First-principles data

Crystal; Space group; Case; Theory; Remark; Result
BaSn5; P6/mmm; r2SCAN structure; PBEsol + Boltzmann transport with a constant relaxation time; "the same calculation in r2SCAN missed its lab check on Hall coefficients for a constant mean free path; so anisotropic that a polycrystal's value can lie far from the mean"; "ordinary R_H (B ∥ a, B → 0, 295 K) 1.70 ×10⁻¹⁰ m³/C; low-field ordinary Hall coeff. (295 K, B ∥ c, n-type negative) -0.760 ×10⁻¹⁰ m³/C; ordinary ⟨R_H⟩ (295 K, B → 0, orientation average) 0.880 ×10⁻¹⁰ m³/C"
interstitial N2 in a-InGaZnO with In:Ga:Zn = 10:1:1; -; charge 0, as an N2 molecule, with N bonded to In at 2.61 Å, and N bonded to no metal; DFT (r2SCAN); a learned potential made the glass; "N–N bond length 1.094 Å; harmonic frequency of the defect's highest localized mode with the host clamped 2377 cm^-1; avg. Bader charge per atom of that N -0.05 e"